CHCHNH adsorbed on the (010) surface of NiSi with mixed Ni/Si termination (lattice parameters b < a < c)
functional: rev-vdW-DF2
shortest bond from adsorbate C to surface Si: 1.85 Å
shortest bond from adsorbate C to surface Ni: 2.27 Å
shortest bond from adsorbate N to surface Si: 1.80 Å
longest C-H bond length within the adsorbate: 1.10 Å
C-C bond length within the adsorbate: 1.39 Å
C-N bond length within the adsorbate: 1.35 Å

Si-terminated MoSi2(10-11) slab (hexagonal bulk structure) with CH2C(CH)N adsorbed
functional: rev-vdW-DF2
shortest bond from adsorbate C to surface Si: 1.86 Å
shortest bond from adsorbate C to surface Mo: 2.41 Å
shortest bond from adsorbate N to surface Si: 1.77 Å
shortest bond from adsorbate N to surface Mo: 2.18 Å
longest C-H bond length within the adsorbate: 1.10 Å
longest C-C bond length within the adsorbate: 1.53 Å

CH3CH2CC adsorbate on the Co/Si-terminated CoSi2(110) facet
functional: rev-vdW-DF2
shortest bond from adsorbate C to surface Si: 1.81 Å
shortest bond from adsorbate C to surface Co: 1.91 Å
longest C-C bond length within the adsorbate: 1.53 Å
C-H bond length within the adsorbate: 1.10 Å

CHCHCHCH(ads) on Si-terminated TiSi2(111), C54 phase
functional: rev-vdW-DF2
shortest bond from adsorbate C to surface Si: 1.86 Å
shortest bond from adsorbate C to surface Ti: 2.36 Å
C-H bond length within the adsorbate: 1.09 Å
longest C-C bond length within the adsorbate: 1.43 Å